First-principles data

* Ta at the Σ5 (210)[001] symmetric tilt grain boundary in fcc Ir, most stable site, one solute atom per 0.83 nm²: DFT-r2SCAN shortest Ta-Ir distance from the solute 2.62 Å, Bader charge of the Ta solute 1.77 e, Voronoi volume of the Ta solute 14.5 Å³